{"compound": "ZnO(0001) (wurtzite, hydroxylated, bridging OH 5.6/nm²)", "system": "MoO2Cl2 adsorbed, surface cell area 1.08 nm², p = 10 Pa", "method": "transition-state theory on ωB97M-V//r2SCAN+rVV10", "remark": "not checked against measurements; includes a rearrangement of the surface; the polar slab has an unscreened field", "log10 θeq of the intact molecule at 250 °C, neglecting reactions": 0.0}
{"compound": "bare (100) face of TiN", "system": "MoOF4 adsorbed on a full inhibitor layer of aniline (bound by aniline → C6H6N* + ½ H2; 4.5 per nm²), less one molecule per cell,, surface cell area 1.78 nm², p = 10 Pa", "method": "transition-state theory on optB88-vdW//r2SCAN+rVV10", "remark": "not checked against measurements; with estimated vibrations", "log10 θeq of the intact molecule at 400 °C, neglecting reactions": 0.0}
{"compound": "a-Al2O3 with an OH site density of 7.2 sites/nm²", "system": "MoF6 adsorbed on a full inhibitor layer of acetic acid (bound by AcOH + OH* → C2H3O2* + H2O; 5.4 per nm²), less one molecule per cell,, surface cell area 1.11 nm², p = 10 Pa", "method": "transition-state theory on rev-vdW-DF2//r2SCAN+rVV10", "remark": "not checked against measurements; one patch of a glass that a learned potential made; the reference layer relaxed to a lower form; the slab has a lower form; with estimated vibrations", "log10 θeq of the intact molecule at 400 °C, neglecting reactions": -9.5}
{"compound": "a-SiO2 with an OH site density of 4.1 sites/nm²", "system": "bis(acetylacetonato)dicarbonylruthenium adsorbed on a full inhibitor layer of (dimethylamino)trimethylsilane (bound by SiMe3(NMe2) + H* → SiC3H9* + C2H7N; 2.8 per nm²), surface cell area 1.45 nm², p = 10 Pa", "method": "transition-state theory on ωB97M-V//r2SCAN+rVV10", "remark": "not checked against measurements; one patch of a glass that a learned potential made; the slab has a lower form; with estimated vibrations", "log10 θeq of the intact molecule at 250 °C, neglecting reactions": -6.6}
{"compound": "a-HfO2 with 6.7 F/nm²", "system": "(dimethylamino)trimethylsilane adsorbed, surface cell area 1.19 nm², p = 10 Pa", "method": "transition-state theory on r2SCAN+rVV10", "remark": "not checked against measurements; one patch of a glass that a learned potential made; the slab has a lower form", "log10 θeq of the intact molecule at 250 °C, neglecting reactions": -1.4}
{"compound": "clean molybdenum (110) surface", "system": "bis(dimethylamino)dimethylsilane adsorbed, surface cell area 1.12 nm², p = 10 Pa", "method": "transition-state theory on r2SCAN+rVV10", "remark": "crowded by its periodic images", "log10 θeq of the intact molecule at 250 °C, neglecting reactions": -0.1}
{"compound": "clean tungsten (110) surface", "system": "MoCl5 adsorbed, surface cell area 1.13 nm², p = 10 Pa", "method": "transition-state theory on r2SCAN+rVV10", "remark": "a lower, reacted state exists", "log10 θeq of the intact molecule at 250 °C, neglecting reactions": 0.0}
{"compound": "bare Ru(0001)", "system": "bis(2,4-dimethylpentadienyl)ruthenium adsorbed on a full inhibitor layer of butanethiol (bound by BuSH → C4H9S* + ½ H2; 5.7 per nm²), 1.57 nm² cell, gas at 10 Pa", "method": "transition-state theory on optB88-vdW//r2SCAN+rVV10", "remark": "not checked against measurements; with estimated vibrations", "log10 θeq of the intact molecule at 250 °C, neglecting reactions": -8.9}
{"compound": "amorphous WO3 slab with a surface OH density of 4.1 per nm², modeling the native oxide on tungsten", "system": "bis(ethylcyclopentadienyl)ruthenium adsorbed on a full inhibitor layer of butylphosphonic acid (bound by BuPO3H2 + OH* → PC4H10O3* + H2O; 1.4 per nm²), surface cell area 1.46 nm², p = 10 Pa", "method": "transition-state theory on rev-vdW-DF2//r2SCAN+rVV10", "remark": "not checked against measurements; its electronic state is in doubt; one patch of a glass that a learned potential made; with estimated vibrations", "log10 θeq of the intact molecule at 250 °C, neglecting reactions": -5.8}
{"compound": "wurtzite-type CoO(0001) surface with a bridging OH coverage of 5.7 nm⁻² (model of the native oxide of Co)", "system": "HfCl4 adsorbed on a full inhibitor layer of aniline (bound by aniline + OH* → C6H6N* + H2O; 3.6 per nm²), less one molecule per cell,, surface cell area 1.40 nm², p = 10 Pa", "method": "transition-state theory on HSE06-D3(BJ)//r2SCAN+rVV10", "remark": "not checked against measurements; with estimated vibrations", "log10 θeq of the intact molecule at 250 °C, neglecting reactions": 0.0}
{"compound": "bare Cu(111)", "system": "methoxo(methyl)bis(methylcyclopentadienyl)hafnium adsorbed on a full inhibitor layer of butanethiol (bound by BuSH → C4H9S* + ½ H2; 6.1 per nm²), 1.48 nm² cell, gas at 10 Pa", "method": "transition-state theory on r2SCAN+rVV10", "remark": "not checked against measurements; with estimated vibrations", "log10 θeq of the intact molecule at 250 °C, neglecting reactions": -10.5}
{"compound": "hydroxylated m-ZrO2(-111) surface (4.5 bridging OH/nm²)", "system": "H2O adsorbed on a full inhibitor layer of butanethiol (bound by BuSH + OH* → C4H9S* + H2O; 3.0 per nm²), surface cell area 1.33 nm², p = 10 Pa", "method": "transition-state theory on ωB97M-V//r2SCAN+rVV10", "remark": "r2SCAN+rVV10 missed its lab check on layers' densities and losses", "log10 θeq of the intact molecule at 250 °C, neglecting reactions": -3.6}